The (110) surface of WMn2Si in Fm-3m (6.1 Å film) was studied in r2SCAN meta-GGA, where its density of states within about 0.2 eV of the Fermi level equals 0.555 states/eV per atom, its spin polarisation near the Fermi level equals -59.15 % and its largest spin moment on one atom equals 2.641 μB.

Neutral V(La) in La2Rh3PtP4 (lanthanum rhodium platinum phosphide) in No. 21 (30-atom cell) was studied in r2SCAN+SOC, where its density of states within about 0.4 eV of the Fermi level equals 0.507 states/eV per atom.

The (010) surface of Y6CSe3S2 in C2/m (11.6 Å film) was studied in DFT (PBEsol), where its surface energy equals 1.0 J/m2.

Neutral V(Cu) in TaPdCu4 intermetallic in No. 216 (24-atom cell) was studied in r2SCAN meta-GGA, where its mean outward shift of the defect site's first shell of neighbours equals -0.132 Å and its largest shift of a host atom equals 0.158 Å.

Ge(As) in Cs2SrCdAs2 (cesium strontium cadmium arsenide) in No. 115 (1 in 16) was studied in r2SCAN+rVV10, where its substitution energy equals 1.9 eV.

Within PET-OMat-S (machine-learned potential), neutral Y(i) in Y8CoIn3 intermetallic in No. 186 (24-atom cell, from the pure elements) is found to have a formation energy of 3.1 eV.

TaPt2Se6 in P-3m1 was studied in r2SCAN+D3(BJ), where its lattice constant a equals 3.642 Å and its lattice constant c equals 17.28 Å.

LiBaGaP2 in C2/m was studied in PET-OMat-S (machine-learned potential), where its lowest optical phonon at the zone centre (negative if imaginary) equals 59.79 cm⁻¹.

The (100) surface of Ra2MgF6 in I4/mmm (6.1 Å film) was studied in HSE12, where its electron affinity equals 1.5 eV.

Within vdW-DF, MgAg2Cu in Fmmm is found to have a density of states within about 0.4 eV of the Fermi level of 0.279 states/eV per atom.

Within WC, Bi(Pt) in L12 CrPt3 (1 in 24) is found to have a density of states within about 0.4 eV of the Fermi level of 1.036 states/eV per atom, a spin polarisation near the Fermi level of 64.75 % and a largest spin moment on one atom of 2.901 μB.

Within SCAN+rVV10, a (100)-oriented surface of BaPt2GeBi in No. 11 (9.5 Å film) is found to have a density of states within about 0.2 eV of the Fermi level of 0.485 states/eV per atom.

A (100)-oriented surface of SrHN in No. 107 (9.4 Å film) was studied in optB88-vdW, where its electron affinity equals 1.8 eV.

Hf3NbCN2 in Imm2 was studied in WC, where its density of states within about 0.2 eV of the Fermi level equals 0.438 states/eV per atom.

Mn2RuAl5 in Imm2 was studied in r2SCAN meta-GGA (remark: doubtful: it includes the strain energy of another functional's geometry), where its energy of mixing from Mn3Al5 and Ru3Al5 in the P4/mmm structure equals -1.613 meV/atom.

Within optB88-vdW, a (110) film of Sr4ZnIn (about 8 Å thick, with Cd for the outermost In) is found to have a work function of 2.8 eV.

Within DFT (PBEsol), a (001) film of LaSn (about 13 Å thick, with Sr for the outermost La) is found to have a calculated band gap of 0.0 eV.

Within DFT (PBEsol), a (010)-oriented surface of MnNi3Ga intermetallic in No. 15 (12.9 Å film) is found to have a density of states within about 0.2 eV of the Fermi level of 0.760 states/eV per atom, a spin polarisation near the Fermi level of -17.78 % and a largest spin moment on one atom of 3.133 μB.

Within r2SCAN+D3(BJ), neutral H(i) in potassium astatide in No. 225 (32-atom cell) is found to have a net spin moment of the cell of 1 μB and a largest spin moment on one atom of 0.721 μB.

Within r2SCAN meta-GGA, Mn5FeNi4 intermetallic in No. 83 is found to have a lattice constant a of 6.593 Å, a lattice constant c of 2.867 Å, a density of 7.533 g/cm³, a mean distance to the nearest neighbour of 2.523 Å and a mean distance from Fe to its 8 nearest neighbours of 2.543 Å.

Within HISS, neutral V(O) (next to 3 Y and 1 Zr) in Y6ZrO12 (yttrium zirconium oxide) in No. 148 (38-atom cell) is found to have a density of states within about 0.4 eV of the Fermi level of 0.498 states/eV per atom.

Cu substituting for Te in hexagonal GaTe in P63/mmc (1 in 16) was studied in HSE06+D3(BJ), where its calculated gap between filled and empty levels equals 0.000 eV.

A (010)-oriented surface of Y2ScAlO6 (yttrium scandium aluminum oxide) in No. 14 (5.5 Å film) was studied in WC (remark: doubtful: it includes the strain energy of another functional's geometry), where its surface energy equals 1.5 J/m2.

Within HSE06 hybrid DFT, a (100)-oriented surface of Nb6WRh intermetallic in No. 139 (6.8 Å film) is found to have a density of states within about 0.2 eV of the Fermi level of 0.827 states/eV per atom.